Calculated properties

Ir2 Na2 S6 Sn1 (C2/m) by HSE06 → calculated Eg 2.71 eV
Ag1 Fe1 Ge2 O6 (C2/c) by r²SCAN+U → calculated Eg 2.19 eV
Mo2 S2 Se4 Ta1 (R3m) by r²SCAN+rVV10 → calculated Eg 0.00 eV
Ba2FeO4 (Pnma) by HSE06 → calculated Eg 2.46 eV